DFT results

Task: estimate the SCAN result for VTa2NbN4 (P3m1, #156).
Answer: density of states N(E) averaged over approximately EF ± 0.2 eV 0.318 states/eV per atom

Q: What does DFT (LDA) give for 1T-NbTe2 (P-3m1, #164) (-1.5% isotropic strain within the (0001) plane)?
A: The density of states N(E) averaged over approximately EF ± 0.2 eV is 0.675 states/eV per atom and the average vF is 4.589 10⁵ m/s.

Task: estimate the DFT (r2SCAN) result for ScFeBC (P4mm, #99).
Answer: density of states N(E) averaged over approximately EF ± 0.2 eV 0.439 states/eV per atom, spin polarization near the Fermi level -40.39 % and maximum local spin moment 1.855 Bohr magnetons

Q: What does PBE+D3(BJ) give for VSn2S2Se4 (Cm, #8)?
A: The density of states N(E) averaged over approximately EF ± 0.2 eV is 0.495 states/eV per atom, the spin polarization near the Fermi level is 60.37 % and the maximum local spin moment is 1.171 Bohr magnetons.

Task: estimate the DFT-PBEsol result for In2NiSn (Fm-3m, #225).
Answer: density of states N(E) averaged over approximately EF ± 0.2 eV 0.551 states/eV per atom and average vF 6.033 10⁵ m/s

Q: What does DFT-PBE give for 1T-NiTe2 (P-3m1) (-2% uniaxial strain along [0001])?
A: The density of states N(E) averaged over approximately EF ± 0.2 eV is 0.514 states/eV per atom and the average vF is 6.041 10⁵ m/s.

Task: estimate the DFT (LDA) result for In2Cu (Fm-3m, #225) (+1.6% strain along [001], no Poisson relaxation).
Answer: density of states N(E) averaged over approximately EF ± 0.2 eV 0.333 states/eV per atom, average vF 12.88 10⁵ m/s, strain energy per atom 2.304 meV/atom and uniaxial stress σ (positive in tension) 2.065 GPa

Q: What does PBEsol+D3(BJ) give for AuO2F6 (P-1) (-1% uniaxial strain along [100]) (remark: doubtful: the average over energy may be far from the value at the Fermi level itself, and can even change the other way)?
A: The density of states N(E) averaged over approximately EF ± 0.2 eV is 0.925 states/eV per atom.

Q: What does WC give for Ga3Al2N2Sb3 (Cm)?
A: The density of states N(E) averaged over approximately EF ± 0.2 eV is 0.162 states/eV per atom.

Task: estimate the DFT-PBE result for Fe3CoNi (Fmm2).
Answer: density of states N(E) averaged over approximately EF ± 0.2 eV 0.749 states/eV per atom, spin polarization near the Fermi level -48.66 % and maximum local spin moment 2.598 Bohr magnetons

Q: What does DFT-PBEsol give for Sr2RuO2S2 (I4/mmm, #139) (-0.75% isotropic strain within the (110) plane)?
A: The density of states N(E) averaged over approximately EF ± 0.2 eV is 0.544 states/eV per atom, the spin polarization near the Fermi level is -23.34 %, the maximum local spin moment is 1.105 Bohr magnetons, the strain energy per atom is 1.367 meV/atom and the mean biaxial stress (tension positive) is -1.530 GPa.

Task: estimate the PW91 result for FeMnB (Fmmm).
Answer: density of states N(E) averaged over approximately EF ± 0.2 eV 1.027 states/eV per atom, spin polarization near the Fermi level 16.52 % and maximum local spin moment 1.756 Bohr magnetons